DFT results

We ran r2SCAN+rVV10 on CuIn5Te8 (space group P-42m) and found that its modulus of elasticity in shear is 16.1 GPa, its Young's modulus of elasticity is 41.3 GPa, its Poisson coefficient is 0.28, its theoretical density is 5.76 g/cm3, its K is 30.9 GPa and its AU is 0.92.